First-principles data

Calculations on AlInCu2O4 (P-3m1) (-0.5% uniaxial strain along [0001]) with hybrid DFT (HSE06) yield a computed band gap Eg of 2.00 eV.
As measured, unstrained BN (hexagonal, P63/mmc) has a band gap of 6.4 eV (approximate). Calculations on h-boron nitride (P63/mmc) (+3% biaxial strain in the (0001) plane) with DFT (LDA) yield a computed band gap Eg of 3.12 eV.